Simulation summary

vacuum-separated ZrO₂ (111) slab containing 5 cation planes and constructed from the non-centrosymmetric orthorhombic structure (space group Pca2_1), c as the polar axis, uptake of 1 HCl per surface in a 46 Å² cell by r2SCAN+rVV10 (remark: not checked against measurements; includes the effect of the field from its faces' net charge; it may have no barrier to the lower form; only metastable) => excess normal force per unit width per face along the 7.17 Å cell edge (positive in tension) 1.60 N/m, excess stress per surface transverse to the 7.17 Å cell edge (positive values tensile) 1.24 N/m, per-face excess shear stress magnitude along the 7.17 Å cell vector 0.34 N/m